{"formula": "Ti2MnFePd2Al2", "sg": "P-4m2, No. 115", "xc": "MACE-MPA-0 (machine-learned potential)", "GH [GPa]": 60.56, "VRH-averaged elastic modulus E [GPa]": 158.0, "elastic constant C11 [GPa]": 232.0, "elastic constant C12 [GPa]": 70.62, "elastic constant C13 [GPa]": 107.6, "elastic constant C33 [GPa]": 176.3}